Computed values

Crystal, Space group, System, Functional, Result
CeLaTa2SeS, P4mm, 1 + 1 superlattice, SevenNet-l3i5 (machine-learned potential), elastic constant C11 103.2 GPa; elastic constant C12 87.43 GPa; elastic constant C13 43.76 GPa; elastic constant C33 96.84 GPa; elastic constant C44 -28.42 GPa; highest zone-centre vibration of the computed cell 230.3 cm⁻¹
FeZnLi4O4, P-3m1, 1/1 SL, PET-OMat-S (machine-learned potential), elastic constant C11 160.2 GPa; elastic constant C12 117.2 GPa; elastic constant C13 62.30 GPa; elastic constant C33 164.4 GPa; elastic constant C44 39.83 GPa